Calculated properties

Pt₂SSe₃ (space group Pm, No. 6) by LDA (remark: doubtful: it includes the strain energy of another functional's geometry) → ΔE vs. P21/m order 0.900 meV atom⁻¹
Zr₂TiN₃ (space group C2/m, No. 12) by LDA (remark: doubtful: it includes the strain energy of another functional's geometry) → ΔE vs. P21/m order -4.827 meV atom⁻¹
Ta₃VC₄ (space group C2/m, No. 12), R-3m order by RPBE (remark: doubtful: it includes the strain energy of another functional's geometry) → ΔE vs. P21/m order -0.067 meV atom⁻¹
Hf₂Se₃Te (space group Cm, No. 8), P3m1 order by PBE0 (remark: doubtful: it includes the strain energy of another functional's geometry) → ΔE vs. P21/m order -1.227 meV atom⁻¹